We ran HSE06 on Al on Ga's site with added H near the interface of amorphous SiO2 on β-Ga2O3(-201) (site 2.5 Å deep in the β-Ga2O3 layer from interface 1) (remark: one site in one model; not checked against measurements) and found that its binding energy (positive if bound) relative to interstitial H 5.2 Å into the β-Ga2O3 (Fermi level at mid-gap of β-Ga2O3) is 0.12 eV and its binding energy (positive if bound) relative to interstitial H 5.2 Å into the β-Ga2O3 (Fermi level at the CBM of β-Ga2O3) is -0.18 eV.
We ran RPBE//rev-vdW-DF2 on O transfer to the surface (WO2Cl2* → WOCl2* + O*) on the Si-terminated (112) slab of tetragonal WSi2 with a preadsorbed I layer of 5.6 atoms nm⁻² (in-plane cell area 1.24 nm²) (remark: the surface itself rearranges; counts from the reactant's rearranged layer; the top may be too high, as its layer is in a higher form than the reactant's; may include a further rebuilding of the surface) and found that its apparent activation barrier, referenced to the gas-phase reactant is 2.16 eV and its change in apparent activation energy relative to the clean surface, both measured from the gas phase is 2.44 eV.
We ran rev-vdW-DF2 on an ordered monolayer of the amine C12H27N (R-NH2 → RNH2*, R = dodecyl) on pristine GaN(10-10) (2-molecule cell, 2.43 molecules/nm²) (remark: this kind of calculation missed its lab check; protons moved, so the layer isn't quite the equation's product) and found that its SAM thickness (uncoated surface's top atom to molecules' top atom, H atoms excluded) is 8.2 Å.
When the band of the rock of CH3 bonded to Si (the higher in wavenumber of 2 such; one mode per cell) at the reacting site after the step SiMe3* → SiMe2* + Me* (earlier: SiMe3(NMe2) dissociates at its bond to NMe2) on bare Ru(0001) surface (in-plane cell area of 1.0 nm²) is calculated with PBEsol (remark: such values missed their lab check in r2SCAN+rVV10; the product may have lower forms), the harmonic frequency is 796 cm⁻¹.
We ran r²SCAN+rVV10 on the reaction Al-O + HBr → Al-Br + H-O of one molecule with one Al-O bond in glassy Al3O3N (one representative scissile bond of 1.84 Å making angles of 95° and 122° at O, first shells: 4 O and 1 N around the attacked Al, 3 Al around the leaving O) (remark: not checked against measurements; a learned potential made the glass; other bonds change too; the search is unsure in glasses with a metal) and found that its reactant complex energy with respect to the isolated molecule and the empty glass is 3.88 eV.
We ran r2SCAN on a substitutional Ni atom in Al (#225) (remark: not checked against measurements) and found that its solution energy of Ni relative to bulk Ni is -0.79 eV.
We ran r²SCAN ΔSCF on r²SCAN+rVV10 geometries on a surface O atom (bonded to 2 Hf, and to Br of the adsorbate; 0.1 Å above the adsorbate-free surface's top heavy atom) beside reacted Br2 (split into Br (on Hf) and Br (on O)) on bare monoclinic HfO2(-111) (coverage 0.76 per nm²) (remark: its lab check passed, but had no case like this; other products may be lower; less sure, as electrons probably drifted into a level that the hole pulls down) and found that its binding energy E_b of the oxygen 1s level with respect to the vacuum level of the surface without adsorbates (calibrated to one measured line) is 537.04 eV, its ΔE_B(O 1s) relative to the substrate line is 1.56 eV and its O 1s final-state shift vs. the substrate line is 0.22 eV.
When CH3F(ads) → CH3(ads) + F(ads) on Ti5Si3(0001) with mixed Si/Ti termination is calculated with optB88-vdW//rev-vdW-DF2 (remark: the same calculation in rev-vdW-DF2 missed its lab check; the program warned about an electronic state), the activation energy from the adsorbed reactant is 0.42 eV and the apparent activation barrier, referenced to the gas-phase reactant is -0.20 eV.
When the reaction AlH2I* → AlH2* + I* on Al-terminated D023-ZrAl3(110) is calculated with RPBE//rev-vdW-DF2 (remark: this method puts whole depositions too far uphill), the ΔE_r (each adsorbed species calculated separately) is 0.06 eV.
When a defect pair of N incorporated on the Se sublattice and Al incorporated on the Zn sublattice in zinc-blende ZnSe (trigonal C_3v center, charge q = 0) is calculated with PBEsol at r²SCAN's lattice, the Al-N bond distance at the defect in the 64-site cell with one k-point is 1.871 Å.
We ran DD-PBE0 + transition-state theory with r²SCAN prefactors on hydrogen interstitial defect in amorphous In-Ga-Zn oxide of metal composition In:Ga:Zn = 4:1:1 (independent structural model 6 with 174 atoms) (remark: a learned potential made the glass; the activation energy is too high, to judge by measurements) and found that its defect diffusivity at 100 °C in charge state +1, as log10(D in cm²/s) is -21.7, its defect diffusivity at 200 °C in charge state +1, as log10(D in cm²/s) is -17.0, its defect diffusivity at 300 °C in charge state +1, as log10(D in cm²/s) is -13.9 and its defect diffusivity at 400 °C in charge state +1, as log10(D in cm²/s) is -11.8.
When a C atom (in CO; bonded to O, and to 3 W of the surface) of the adsorbed product of the step Ru(dmbd)(CO)3 → Ru(dmbd)(CO)2* + CO* (dmbd = 2,3-dimethylbutadiene) on bare W(110) (coverage 0.88 per nm²) is calculated with r²SCAN on r²SCAN+rVV10 geometries (remark: the product may have lower forms), the atoms-in-molecules (AIM) charge on C in the ground state is -0.04 e and the C Bader charge (core-hole state, incl. hole charge) is -0.62 e.
We ran HSE06 on F on O's site next to a vacancy of Zr in ZrSiO4 (I41/amd) (charge 0, spin 1/2, about C1 symmetry, nucleus: O with 1 Si at 1.61 Å and 2 Zr at 2.14 to 2.28 Å, 2.71 Å from the atom with the most spin) (remark: this charge is never the stable one; the sign means little, as η is near 1) and found that its nuclear quadrupole coupling constant of ¹⁷O is -2.70 MHz and its quadrupole asymmetry parameter is 0.99.
When a single C atom inserted into amorphous Ta36Si14N50 (in one cell, at the most stable site, with nearby atoms Si 1.84, Ta 2.16, Ta 2.19, Ta 2.19, Ta 2.25 Å away) is calculated with r2SCAN (remark: a most stable site has a host atom moved to another place, and a lower one may have been missed; a learned potential made the glass), the C Bader charge is -2.09 e, the est. partial vol. of C is 2.9 Å3 and the largest shift in a host atom's position (one nitrogen atom) is 3.43 Å.
We ran RPBE on r²SCAN geometries on Fe incorporated on the Si sublattice in TiSi (#62) and found that its Fe site moment, m(Fe) is 1.41 μB.
We ran HSE06 on Pd incorporated on the Zn sublattice in ZnTe (#216) and found that its nearest-neighbour distance d_NN of Pd (neighbour: Te), charge -2 is 2.57 Å and its Pd dopant offset from the lattice site at q = -2 is 0.01 Å.
We ran harmonic transition-state theory on optB88-vdW//rev-vdW-DF2 on the reaction HCOOH* → HCO* + OH* on Ir(211) precovered with 1.6 (MeCp) per nm² (in-plane cell area 1.82 nm²) (remark: the same calculation in rev-vdW-DF2 missed its lab check on clean surfaces' barriers) and found that its log10(k_f/s⁻¹) at 200 °C is 7.3, its log10(k_f/s⁻¹) at 300 °C is 8.1, its log10(k_f/s⁻¹) at 400 °C is 8.6 and its log10 of the backward rate constant in site⁻¹ s⁻¹ at 300 °C and unit coverages is 0.6.
We ran ωB97M-V/C-PCM//B3LYP-D4 on the oxidation of the silicon–hydrogen bond of Si(OH)3-H with H2SO5 in aqueous medium (nonconcerted oxidation, 3 additional explicit H₂O, 1 M preformed etchant complex) (remark: this method missed its lab check) and found that its Gibbs energy change ΔG for forming the prereaction complex from the separated reactants at 25 °C is 15.1 kJ/mol, its first transition-state Gibbs energy referenced to infinitely separated reactants (silicon–oxygen bond formation and 2 hydrogen transfers, 25 °C) is 49.4 kJ/mol, its G_rel of the intermediate (adduct, 25 °C, separated reactants as reference) is 50.9 kJ/mol, its Gibbs energy of the second transition state relative to the separated reactants, H–O forms, Si–H breaks, O–O breaks and 2 H transfers, 25 °C is 100.6 kJ/mol and its free energy of the product complex with respect to the isolated reactants at 25 °C is -442.5 kJ/mol.
We ran PBE0-D3(BJ)/SMD//B3LYP-D4 with no outer waters on the aqueous conversion of [Te(HO2)(OH)3] (seesaw, singlet, ligand bound by 1 O, protonated at O) to [Te(HO2)(OH)3(H2O)] (square pyramidal, singlet, ligand bound by 1 O, protonated at O) (balanced by liquid water; ligand, in any protonation state: peroxide) (remark: not checked against measurements) and found that its standard Gibbs energy change at 25 °C is 8.4 kJ/mol.
We ran optB88-vdW on rev-vdW-DF2 geometries on an ordered monolayer of the phosphonic acid C8H19O3P (R-PO(OH)2 → RPO3H* + H*, R = octyl, H* on a surface anion) on pristine MgO(100) (1-molecule cell, 3.79 molecules/nm²) (remark: this kind of calculation missed its lab check; such changes were mostly too negative) and found that its vacuum level shift ΔE_vac on coating, excluding band bending is 1.00 eV.
We ran r²SCAN+rVV10 on the band of the wag of CH2 bonded to C and N (mixed with the umbrella of CH3 bonded to C; 2 modes per cell) at the reacting site before the step (O)2Hf(NEtMe)2* + H2O → (O)2Hf(NEtMe)(OH)* + HNEtMe (earlier: Hf(NEtMe)4 binds at O-H and loses NEtMe as HNEtMe, then the grafted group loses NEtMe as HNEtMe to another O-H) on OH-terminated amorphous SiO2 (4.1 OH nm⁻²) (in-plane cell area of 1.5 nm²) (remark: not checked against measurements; one small patch, and a learned potential made the glass) and found that its per-cell infrared absorption intensity for light polarized normal to the surface is 0.3 km/mol.
When the TaBr5* + Si* → TaBr4* + SiBr* step on Si-terminated TaSi2(10-12) bearing a Si precoverage of 11.8 atoms per nm² (in-plane cell area 1.53 nm²) is calculated with harmonic transition-state theory on optB88-vdW//rev-vdW-DF2 (remark: the same calculation in rev-vdW-DF2 missed its lab check on clean surfaces' barriers; the surface itself rearranges; may be too fast, as any rise to the separated fragments isn't counted), the log10 of the forward rate constant in site⁻¹ s⁻¹ at 200 °C and unit coverages is 5.7, the log10 of the forward rate constant in site⁻¹ s⁻¹ at 300 °C and unit coverages is 7.0 and the log10 of the forward rate constant in site⁻¹ s⁻¹ at 400 °C and unit coverages is 7.9.
When one triplet O2 molecule in glassy Al2O3 (guest in the most stable position of one cell, its centre 2.31 Å from the nearest atom of the empty glass, nearest guest–host pair O–Al at 2.39 Å) is calculated with PBE0-D3(BJ) on r²SCAN+rVV10 geometries (remark: not checked against measurements; a learned potential made the glass; the search can miss sites where the gas takes an electron or reacts), the E(host + dissolved gas) − E(host) − E(free gas) is 0.72 eV.
When one Ne atom on free-standing graphene with a divacancy whose 4 rim atoms are replaced by N is calculated with HSE06-D3(BJ) on r²SCAN+rVV10 geometries (remark: r2SCAN+rVV10 missed its lab check on the few such cases measured), the ΔE_ads in the physisorption well (negative when bound) is -0.031 eV.